Formula & Symmetry & Case & Theory & Remark & Result \\
\hline
non-crystalline In$_2$O$_3$ & - & reaction In-O + CH3OH → In-OCH3 + H-O of one molecule with one In-O bond, single typical site: bond length 2.05 Å, In under attack with 6 O neighbors, departing O with 3 In neighbors and angles to the bond of 102° and 130° & r2SCAN+rVV10 & this method missed its lab check on reaction energies; a learned potential made the glass; other bonds change too; the search is unsure in glasses with a metal; the molecule falls apart with no barrier; the attacked bond doesn't fully break; includes a lasting rearrangement of the glass & free energy of reaction (each gas at 1 bar, 25 °C) 3.72 eV; free energy of reaction (each gas at 1 bar, 400 °C) 4.49 eV; free energy of reaction (each gas at 1 bar, 900 °C) 5.48 eV \\
wurtzite GaN & P6$_3$mc, hexagonal & defect pair of manganese incorporated on the gallium sublattice and arsenic incorporated on the nitrogen sublattice (Mn$_{\mathrm{Ga}}$–As$_{\mathrm{N}}$), charge 0, spin 2, about C3v symmetry, nucleus: N with 4 Ga at 1.99 to 2.01 Å, 2.54 Å from the atom with the most spin & HSE06 & - & isotropic ¹⁴N hyperfine coupling a 1.64 MHz; axial ¹⁴N hyperfine coupling b (A∥ = a + 2b) 0.21 MHz; quadrupole coupling eQVzz/h of ¹⁴N 0.53 MHz; field-gradient asymmetry η 0.00; net spin on the atom (in its Voronoi cell) 0.018 electrons; net s spin on the atom (in its PAW sphere) 0.002 electrons \\